First-principles data

[GLLB-SC] Cd5 Se5 Te1 Zn1 (Cm): calculated band gap E_g = 1.2 eV
[r2SCAN meta-GGA] C1 Hf1 N1 Nb1 (R3m), +4.5% biaxial strain parallel to (0001): DOS near E_F (about ±0.2 eV) = 0.345 states/eV per atom, mean Fermi speed = 6.670 10⁵ m/s
[RPBE] C1 Si2 (P3m1): volume per atom = 13 A^3/atom
[PBE+D3(BJ)] tetradymite-type Sb2SeTe2, +0.8% biaxial strain parallel to (0001): lowest optical-branch frequency at the BZ center (negative for an imaginary mode) = 49.23 cm⁻¹